Compound  Space group  System  expt.  Theory  Result
ordered Si$_{0.5}$Ge$_{0.5}$  R$\bar{3}$m  -1% biaxial strain parallel to (0001)  Si0.5Ge0.5 (alloy, amorphous): optical gap 1.45 eV (film, hydrogenated a-Si,Ge:H, about 50 at.% Ge, glow discharge, Tauc plot)  DFT (PBE)  calculated electronic band gap 0.38 eV
CaB$_{6}$  Pm$\bar{3}$m  -2.25% axial strain along [001] at fixed cross-section  -  r2SCAN+D3(BJ)  strain-induced change in total energy 7.527 meV atom⁻¹; stress along the uniaxial loading direction (positive for tension) -10.82 GPa
ordered Zr$_{0.25}$Ti$_{0.75}$Si$_{2}$  Amm2  -0.75% [100] uniaxial strain  -  r2SCAN meta-GGA  mean atomic volume 14.8 Å³/atom
LiFeP  P4/nmm  +1.5% uniaxial strain along [001]  -  PET-MAD-S 1.6 (machine-learned potential)  mean atomic volume 13.3 Å³/atom
AgPtCu  P3m1  -  -  DFT (PBEsol)  calculated electronic band gap 0.00 eV
alpha-SnO  -  -  smallest direct gap 2.27 eV  rev-vdW-DF2  calculated E$_{g}$^dir 2.041 eV
Fe$_{2}$CoPd$_{2}$Ni$_{3}$  C2/m  -  -  SevenNet-0 (machine-learned potential)  frequency of the lowest Γ-point optical mode (negative values denote imaginary frequencies) 38.14 cm-1
SnZnS2  P4/mmm  -  -  DFT (PBE)  density of states within about 0.4 eV of the Fermi energy 0.314 states/eV per atom
KCaZrTaO$_{6}$  F$\bar{4}$3m  P = 6 GPa  -  r2SCAN meta-GGA  mean atomic volume 13.0 Å³/atom
NaInO$_{2}$  R$\bar{3}$m  P = 5 GPa  -  PET-MAD-S 1.6+D3(BJ) (machine-learned potential)  mean atomic volume 11.6 Å³/atom
IrCuAl$_{6}$  P$\bar{6}$m2  P = 2.5 GPa  -  r2SCAN meta-GGA  density of states within about 0.2 eV of the Fermi energy 0.296 states/eV per atom
Zn2InScO5  P63/mmc  -  -  DFT (PBEsol)  directionally averaged hole effective mass (harmonic mean) 1.028 m_e